DFT results

crystal  case  functional  result
second intermediate in the aqueous cleavage of the Si-O bond of Si(OH)3-OGe(OH)3 (a cluster model of SiGe's oxide) by water (helped by H3PO4)  3 further explicit waters, etchant at 1 mol/L, associative path; at this point: adduct  B3LYP-D4/C-PCM  distance between the central Si and the leaving O 1.799 Å
the first transition state in the aqueous cleavage of the Si-O bond of Si(OH)-O at a corner of the cube Si8O12, whose other corners bear H (a cluster model of SiO2) by HF with H3O⁺  3 further explicit waters, etchant at 1 mol/L, its parts already together, associative path; at this point: Si-F forms and H transfer  B3LYP-D4/C-PCM  distance between the central Si and the leaving O 1.660 Å; abs(ν_imag) 196 cm⁻¹; d(Si–F) of the forming bond 2.236 Å; angle between the forming bond and the leaving-group bond 172 °
third intermediate in the aqueous cleavage of the Si-O bond of Si(OH)3-OSiH3 (a cluster model of SiO2) by HF with acetic acid  3 further explicit waters, etchant at 1 mol/L, its parts already together, associative path; at this point: adduct  B3LYP-D4/C-PCM  distance between the central Si and the leaving O 1.921 Å; Si–F bond distance (new bond) 1.689 Å; angle between the newly formed bond and the leaving-group bond 177 °
gaseous SiOI2  name: diiodooxosilicon  ωB97X-D3(BJ)  d(Si–O) 1.510 Å; silicon–iodine distance (centre to ligand) 2.371 Å; I-Si-I bond angle 111 °; ∠I–Si–O 125 °
the second transition state in the aqueous cleavage of the Si-O bond of Si(OH)3-OSiH3 (a cluster model of SiO2) by H2O2 (keeping its O-O bond)  3 further explicit waters, etchant at 1 mol/L, associative path; at this point: Si-O breaks and H transfer  B3LYP-D4/C-PCM  distance between the central Si and the leaving O 2.423 Å; abs(ν_imag) 112 cm⁻¹
complex formed between Si(OCH₃)₃(CH₂CH₂CH₃) and SiF(OSiH₃)₃ in the gas phase before they react to yield SiF(OCH₃)₂(CH₂CH₂CH₃) and Si(OCH₃)(OSiH₃)₃  singlet; second reactant: a molecular model of a fluoride; surface modeled: silica  ωB97X-D3(BJ)  distance between the Si and O atoms whose bond is broken in the reaction 1.65 Å; Mayer bond order of the Si–O bond broken in the reaction 1.08; distance between the Si and F atoms whose bond is broken in the reaction 1.59 Å; Mayer bond order of the Si–F bond broken in the reaction 1.17; Si-F internuclear distance for the bond formed in going from reactants to products 3.89 Å; MBO of the Si–F bond that forms in the reaction 0.00
first intermediate in the aqueous cleavage of the Si-O bond of SiF2-O in the ring SiF2O(SiH2O)3 (a cluster model of SiO2) by acid hydrolysis with H3O⁺  3 further explicit waters, etchant at 1 mol/L, associative path; at this point: adduct  B3LYP-D4/C-PCM  distance between the central Si and the leaving O 1.664 Å
SiF₃–OSiH₃ in aqueous solution  starting species, no attack yet on the dash-marked bond  B3LYP-D4/C-PCM  distance between the central Si and the leaving O 1.569 Å
the first intermediate in the aqueous cleavage of the Si-O bond of Si(OH)3-OAs(OH)2 (a cluster model of arsenic-doped oxide) by water  3 further explicit waters, in pure water, associative path; at this point: adduct  B3LYP-D4/C-PCM  distance between the central Si and the leaving O 1.742 Å
first transition state in the aqueous cleavage of the Si-O bond of Si(CH3)2F-OSiH3 (a cluster model of a low-k organosilicate) by HF  3 further explicit waters, etchant at 1 mol/L, associative path; at this point: Si-F forms and 2 H transfers  B3LYP-D4/C-PCM  distance between the central Si and the leaving O 1.704 Å; abs(ν_imag) 462 cm⁻¹; d(Si–F) of the forming bond 1.928 Å; angle between the forming bond and the leaving-group bond 85 °
Si(NH₂)(OCH₃)₂(CH₂CH₂CH₃)···Si(NH₂)₃(OCH₃) product complex formed from Si(OCH₃)₃(CH₂CH₂CH₃) and Si(NH₂)₄ in the gas phase  singlet; second reactant: a molecular model of an amino group; surface modeled: silicon nitride  ωB97X-D3(BJ)  Si-O internuclear distance for the bond formed in going from reactants to products 1.66 Å; MBO of the Si–O bond that forms in the reaction 1.05
second activated complex formed as water breaks the Si–O bond of SiF₃-OSi(OH)₂F (a cluster mimicking SiO₂) in an aqueous medium  3 further explicit waters, in pure water, associative path; at this point: H transfer  B3LYP-D4/C-PCM  distance between the central Si and the leaving O 1.650 Å; abs(ν_imag) 516 cm⁻¹
fourth transition state in the aqueous cleavage of the Si-O bond of Si(OH)3-OAl(OH)3⁻ (a cluster model of a silicate of Al) by HF with H3O⁺  3 further explicit waters, etchant at 1 mol/L, its parts already together, associative path; at this point: H transfer  B3LYP-D4/C-PCM  distance between the central Si and the leaving O 1.834 Å; abs(ν_imag) 348 cm⁻¹
first intermediate (INT1) of the Si(OSiH₃)₃-OSiH₃ + HF₂⁻ reaction in water (Si–O bond cleavage, cluster model of SiO₂)  3 further explicit waters, etchant at 1 mol/L, associative path; at this point: adduct  B3LYP-D4/C-PCM  distance between the central Si and the leaving O 1.764 Å; Si–F bond distance (new bond) 1.748 Å; angle between the newly formed bond and the leaving-group bond 179 °
third transition state in the aqueous cleavage of the Si-O bond of Si(OH)3-OSiH3 (a cluster model of SiO2) by water (helped by acetic acid)  3 further explicit waters, etchant at 1 mol/L, associative path; at this point: H transfer  B3LYP-D4/C-PCM  distance between the central Si and the leaving O 1.856 Å; abs(ν_imag) 550 cm⁻¹
SiCl(CH₃)₃ + HCOOH → SiCl(CH₃)₂(OCHO) + CH₄ (gas-phase protonolysis)  -  ωB97X-D3(BJ)  interatomic distance R(Si-O) of the newly created bond in the first product 1.70 Å; Mayer bond order between the newly bonded Si and O atoms in the first product 1.03; Hirshfeld charge q(Si) in the first product 0.44 e; newly formed H–C bond distance in product 2 1.10 Å; Mayer bond order of the new H-C bond in the second product 1.00
third transition state in the aqueous cleavage of the Si-O bond of SiF3-OSi(OSiH3)3 (a cluster model of SiO2) by acid hydrolysis with H3O⁺  3 further explicit waters, etchant at 1 mol/L, associative path; at this point: H transfer  B3LYP-D4/C-PCM  distance between the central Si and the leaving O 1.838 Å; abs(ν_imag) 192 cm⁻¹
intermediate in the aqueous cleavage of the Si-O bond of Si(OH)-O at a bridgehead of the cage Si(OSiH2O)3SiH (a cluster model of SiO2) by OH⁻  3 further explicit waters, etchant at 1 mol/L, associative path; at this point: adduct  B3LYP-D4/C-PCM  distance between the central Si and the leaving O 1.684 Å
first transition state in the aqueous cleavage of the Si-O bond of SiH(OH)2-OSiH3 (a cluster model of hydrogen silsesquioxane) by HF  3 further explicit waters, etchant at 1 mol/L, associative path; at this point: Si-F forms and H transfer  B3LYP-D4/C-PCM  distance between the central Si and the leaving O 1.683 Å; abs(ν_imag) 192 cm⁻¹; d(Si–F) of the forming bond 2.200 Å; angle between the forming bond and the leaving-group bond 175 °
second intermediate in the aqueous cleavage of the Si-O bond of SiF3-OAs(OH)2 (a cluster model of arsenic-doped oxide) by F⁻  3 further explicit waters, etchant at 1 mol/L, associative path; at this point: adduct  B3LYP-D4/C-PCM  distance between the central Si and the leaving O 1.767 Å
intermediate in the aqueous cleavage of the Si-O bond of Si(CH3)3-OSi(OH)3 (a cluster model of a silylated oxide or low-k film) by F⁻  3 further explicit waters, etchant at 1 mol/L, associative path; at this point: adduct  B3LYP-D4/C-PCM  distance between the central Si and the leaving O 1.958 Å; Si–F bond distance (new bond) 1.817 Å; angle between the newly formed bond and the leaving-group bond 178 °
the second intermediate in the aqueous cleavage of the Si-O bond of Si(OH)2F-OSi(OH)3 (a cluster model of SiO2) by NH2OH (by its O)  3 further explicit waters, etchant at 1 mol/L, associative path; at this point: adduct  B3LYP-D4/C-PCM  distance between the central Si and the leaving O 1.881 Å
fourth transition state in the aqueous cleavage of the Si-O bond of Si(OH)2-O in the ring Si(OH)2O(Si(OH)2O)3 (a cluster model of SiO2) by HF2⁻  3 further explicit waters, etchant at 1 mol/L, associative path; at this point: Si-O breaks  B3LYP-D4/C-PCM  distance between the central Si and the leaving O 2.200 Å; abs(ν_imag) 102 cm⁻¹
the third intermediate in the aqueous cleavage of the Si-O bond of Si(OH)2F-OSiH3 (a cluster model of SiO2) by acid hydrolysis with H3O⁺  4 further explicit waters, etchant at 1 mol/L, associative path; at this point: adduct  B3LYP-D4/C-PCM  distance between the central Si and the leaving O 1.905 Å